DFT results

r²SCAN+rVV10 run on SiMe3(OEt) adsorbed on bare Co(0001), 0.68 intact molecules per nm² finished: shortest bond from adsorbate O to surface Co = 2.24 Å, largest change in Si-O bond length on adsorption = 0.045 Å, largest change in C-O bond length on adsorption = 0.026 Å, largest change in Si-C bond length on adsorption = -0.010 Å